Mn on C's site in 3C-SiC in F-43m (charge +2, 3 unpaired electrons, Mn relaxed off the site, like an interstitial beside a vacancy) was studied in HSE06 (partly with r²SCAN force constants) + T-matrix (remark: not checked against measurements; the defect's scattering is probably a little low; a weak resonance can come from the cell's size; leaves out scattering by the defect's spin or reorientation; from a small supercell, whose images affect the defect strongly), where its resonant frequency of phonon–defect scattering equals 4.1 THz.